| compound | symmetry | system | functional | remark | result |
|---|---|---|---|---|---|
| the Σ7 (21-30) twin boundary in WC-type TaN | - | - | PBEsol + SOC + Landauer transport | the same calculation in r2SCAN missed its lab check on pure metals' clean boundaries; may include another fault beside the boundary; a lower structure may exist; sensitive to the cell, as the crystal has few channels; may not be converged | ASR (area-specific resistance) 178 fΩ m²; 1 − T̄ (T̄ = mean electron transmission probability) 75.5 %; ballistic Landauer conductance per unit area 0.004239 ×10¹⁵ S/m² |
| otherwise clean AlAs(110) surface | - | reaction Cl* + H* → HCl(g) (recombinative desorption) at two bonded surface atoms (Al-Cl and As-H), 1.36 nm² cell | transition-state theory on rev-vdW-DF2//r2SCAN+rVV10 | r2SCAN+rVV10 missed its lab check on barriers; the products lie above the transition state | log10 of the first-order rate constant for barrier crossing in 1/s at 400 °C 3.0; log10 of the first-order rate constant for barrier crossing in 1/s at 550 °C 4.9; log10 of the first-order rate constant for barrier crossing in 1/s at 700 °C 6.2 |
| heavily magnesium-doped InAlP2 (P-4m2) with 12.5% aluminum-site substitution (1.4×10²¹ cm⁻³) | - | ordered alloy, periodic array of neutral dopants, at the undoped r2SCAN lattice, no spin-orbit coupling | LAK on r2SCAN geometries | the same calculation in HSE06 missed its lab check | calculated change in the gap between the host-like VBM and CBM on doping 0.016 eV |
| hydroxylated m-HfO2(-111) (2.3 terminal OH and 2.3 μ-OH per nm²) | - | band of the Mo-O stretch of O bonded to Hf and Mo (one mode per cell) at the reacting site after the step O-MoF5* + H2O → O-MoF4(OH)* + HF (earlier: MoF6 binds at O-H and loses F as HF), 1.3 nm² cell | rev-vdW-DF2 | not checked against measurements; other bonds also changed, which the equation doesn't show; the product may have lower forms | infrared intensity per cell for polarization perpendicular to the surface 0.8 km/mol |
| cubic Y2O3 | Ia-3 | (H_i + N_O) complex, charge +1, spin 1/2, about C1 symmetry, nucleus: O with 4 Y at 2.25 to 2.34 Å, 3.02 Å from the atom with the most spin | DD-PBE0 on HSE06 geometries | this charge is never the stable one | ¹⁷O isotropic hyperfine coupling constant -2.45 MHz; anisotropic part b of the ¹⁷O hyperfine interaction (A∥ = a_iso + 2b) -2.80 MHz; C_Q(¹⁷O) -1.08 MHz; integrated spin magnetization in the atom's Voronoi volume 0.015 electrons |
| SiH3Cl* → SiH2Cl* + H* step on a CoSi(100) slab with Co/Si termination and 0.6 iPr-dad per nm² already adsorbed | - | 1.56 nm² cell, iPr-dad: 1,4-diisopropyl-1,4-diazabutadiene | harmonic transition-state theory on optB88-vdW//rev-vdW-DF2 | the same calculation in rev-vdW-DF2 missed its lab check on clean surfaces' barriers | log10 of the reverse rate constant in s⁻¹ at 300 °C, per site at unit coverages 8.6; log₁₀ of the reaction probability per gas-surface collision at 300 °C, without blocking by the layer 0.0 |
| bixbyite In2O3 | Ia-3 | Sn on In's site next to Zn on In's site, charge 0, on the In site with 6 O at 2.13 to 2.23 Å and the In site with 6 O at 2.18 Å, atom: Zn with 6 O at 2.05 to 2.41 Å, part of the defect | HSE06 ΔSCF on r2SCAN geometries | such values missed their lab check, which had only other elements | Zn 2p core-level shift with respect to Zn_In in the -1 charge state 0.53 eV |
| ordered Hf0.5Zr0.5O2 | Pc | point defect La_Hf, net spin 2 μB at charge +1 and 1 μB at charge 0 | DD-r2SCAN | the same atoms are lower as another defect; the host itself traps this carrier about as well | (+/0) CTL above the VBM 1.00 eV; (+/0) CTL below the CBM 5.33 eV |
| gaseous SnH(NH2) | - | name: amidohydridotin | G0W0@ωB97X-D3(BJ)//ωB97X-D3(BJ) | - | electron binding energy of occupied level 1, numbered downward from the highest with degenerate levels taken together 8.8 eV |
| aniline adsorbed on hydroxylated tetragonal SrTiO3(001), SrO-ended, with 3.3 OH that bridge two Sr and 3.3 lattice OH per nm² | - | coverage 0.83 per nm², intact | RPBE-D3//r2SCAN+rVV10 | not checked against measurements; the real surface's reconstruction is left out; the surface is metastable, as it has a lower form; a bond of the surface opens | ΔE_ads (negative means binding) -1.00 eV |
| W substituting for Al at the Σ3 (111)[1-10] symmetric tilt grain boundary in CsCl-type RuAl | - | 6.49 solute atoms per nm² | PBEsol + Landauer transport | the same calculation in r2SCAN missed its lab check on pure metals' clean boundaries; the solute hardly binds there; the solute's site lies off the boundary plane; may not be converged | Δγ_GB (specific resistance change from the clean GB) 1.05 fΩ m²; ASR (area-specific resistance) 2.54 fΩ m²; 1 − T̄ (T̄ = mean electron transmission probability) 77.9 %; ballistic Landauer conductance per unit area 0.3062 ×10¹⁵ S/m² |
| alpha-Al2O3 | R-3c | (Si_Al + Ga_Al) complex, charge 0, spin 1/2, about C3 symmetry, nucleus: Al with 6 O at 1.84 to 2.01 Å, 3.31 Å from the atom with the most spin, mean of 3 alike | PBEsol on HSE06 geometries | this charge is never the stable one | ²⁷Al quadrupolar coupling constant -4.95 MHz; integrated spin magnetization in the atom's Voronoi volume 0.002 electrons |
| unsupported (101) nanosheet comprising 6 cationic layers of t-Hf0.5Zr0.5O2 (P42/nmc) | - | indexed on a 3.6 × 3.6 × 5.2 Å cell, Hf and Zr in alternate planes, bare, doped with 1 Ca for Hf and 1 O vacancy per 45 Å² cell, dopants in the outermost cation layer | r2SCAN+rVV10 | not checked against measurements; the doped film is only metastable | solution energy per calcium atom from rock-salt CaO, releasing monoclinic HfO2 -1.481 eV per Ca; change in the vacuum level difference across the slab relative to the undoped slab (surface closer to the dopants minus surface farther away) -0.48 eV |
| a 2-atom Nb cluster on graphene | - | lowest form found, unreacted with the surface | rev-vdW-DF2 | the same calculation in r2SCAN+rVV10 missed its lab check; the program warned about an electronic state | energy released per atom on forming the adsorbed cluster from free gas-phase atoms (positive if exothermic) 3.26 eV |
| gas-phase dissociation ScH(iPr)2 → ScH(iPr) + iPr | - | - | PBE0-D3(BJ)//ωB97X-D3(BJ) | not checked against measurements | bond dissociation energy (BDE) at 0 K 2.58 eV |
| α-cristobalite SiO2(101) surface with 2.4 trimethylsiloxy and 2.4 OH groups per nm² | - | band of the Hf-Cl stretch of Cl bonded to Hf (2 modes per cell) at the reacting site after the step O-H* + HfCl4 → O-HfCl3* + HCl, 1.6 nm² cell | rev-vdW-DF2 | such values missed their lab check in r2SCAN+rVV10; one of several forms of this termination; the product may have lower forms; less sure, as it couples to atoms that were held | mean harmonic wavenumber weighted by IR intensity 377 1/cm |
| short-circuited CoSi2(001)/Hf0.5Zr0.5O2(001)/CoSi2(001) capacitor with a ferroelectric Pca2_1 film and Si-terminated electrodes | - | 8 cation planes thick, ordered alloy, fluorite-type CoSi2 strained to fit the film, abrupt single-domain model, polarization counted from cubic fluorite, with 1/2 O added for each outermost cation at its top interface, polarized toward the top interface, planes counted from the interface that the polarization points away from | r2SCAN+rVV10 | not checked against measurements; the electrode is strained by up to 5.1% | out-of-plane polar offset Δz(cation–anion) at cation plane 2 0.27 angstrom; out-of-plane polar offset Δz(cation–anion) at cation plane 3 0.27 angstrom; out-of-plane polar offset Δz(cation–anion) at cation plane 4 0.27 angstrom; out-of-plane polar offset Δz(cation–anion) at cation plane 5 0.27 angstrom; out-of-plane polar offset Δz(cation–anion) at cation plane 6 0.27 angstrom; out-of-plane polar offset Δz(cation–anion) at cation plane 7 0.26 angstrom |
| reaction CH3CH2OH* → CH3CH2O* + H* on Ru(0001) precovered with 1.3 DMPD per nm² | - | 1.59 nm² cell, dmpd: 2,4-dimethylpentadienyl | harmonic transition-state theory on r2SCAN+rVV10//rev-vdW-DF2 | the same calculation in rev-vdW-DF2 missed its lab check on clean surfaces' barriers; any barrier to entering the layer is left out | log₁₀ of the reaction probability per gas-surface collision at 300 °C, without blocking by the layer -0.4 |
| rutile GeO2:Ti (P42/mnm) with Ti_Ge on 6.25% of Ge sites, 2.2×10²¹ cm⁻³ | - | periodic array of neutral dopants, at the undoped r2SCAN lattice, no spin-orbit coupling | r2SCAN meta-GGA | not checked against measurements | lowest Ti d-level centroid in the CB, E − E_VBM 3.37 eV; bottom edge of the lowest conduction-band Ti d level, measured from the VBM 3.22 eV; E_top − E_VBM of the lowest Ti d resonance in the conduction band 3.50 eV; filling fraction of the lowest-lying Ti d state in the conduction band 0.0 %; fraction on Ti of the lowest Ti d level in the conduction band 81 % |
| LaCl3(10-10) | - | reaction La(OH)3* → La vacancy + La(OH)3(g) at a top La atom (originally bonded to 8 Cl), 1.96 nm² cell | ωB97M-V//r2SCAN+rVV10 | not checked against measurements | energy to desorb the etch product 6.10 eV |
| β-SiC | - | point defect Co_Si, neutral, 1 unpaired electron | PBEsol (partly with r2SCAN force constants) + T-matrix and Boltzmann transport | the same calculation in r2SCAN missed its lab check; leaves out scattering by the defect's spin or reorientation; rough, as its spin state depends on the k-points; rough, as an atom is too loosely held to be harmonic | k_L (300 K, defect conc. 1e17 cm⁻³) 471 W/(m K); phononic thermal conductivity at room temperature with 1 × 10¹⁸ defects per cubic centimeter 412 W/(m K); κ_L at room temperature with 1 × 10¹⁹ defects/cm³ 261 W/(m K); κ_latt(300 K) at a defect concentration of 1×10²⁰ cm⁻³ 88.3 W/(m K) |
| zinc-blende GaAs | F-43m | Ir on Ga's site, neutral, 1e20 defects/cm³ | PBEsol (partly with r2SCAN force constants) + T-matrix and Boltzmann transport | the same calculation in r2SCAN missed its lab check; rough, as its electronic state depends on the k-points; the force constants are rough; sensitive to a small gap between the defect's levels | mean inverse phonon lifetime at 0.5 THz from the defect mass difference alone 0.047 ns⁻¹; mean inverse phonon lifetime at 1 THz from the defect mass difference alone 1.5 ns⁻¹; mean inverse phonon lifetime at 1.5 THz from the defect mass difference alone 47 ns⁻¹; mean inverse phonon lifetime at 2 THz from the defect mass difference alone 39 ns⁻¹; mean inverse phonon lifetime at 3 THz from the defect mass difference alone 22 ns⁻¹; mean inverse phonon lifetime at 4 THz from the defect mass difference alone 13 ns⁻¹ |
| amorphous Ga-Zn oxide (Ga:Zn = 1:5) | - | Zn atom (bonded to 4 O; 3.38 Å from the defect) at interstitial H (charge +1; as a hydroxyl; nearest metals Zn at 2.4 Å, Zn at 2.5 Å, Zn at 2.6 Å, Zn at 2.8 Å and Zn at 2.8 Å) | HSE06 on r2SCAN geometries | such values missed their lab check; a learned potential made the glass | ⁶⁷Zn NQCC (C_Q) 30.7 MHz |
| bare Ir(111) | - | ordered monolayer of the phosphonic acid C12H11O3P (R-PO(OH)2 → RPO3H* + ½ H2, R = biphenyl-4-yl), 3.93 molecules per nm², 2 per cell | optB88-vdW on rev-vdW-DF2 geometries | not checked against measurements; noisy by about 0.05 eV | work function Φ of the uncoated substrate 5.78 eV |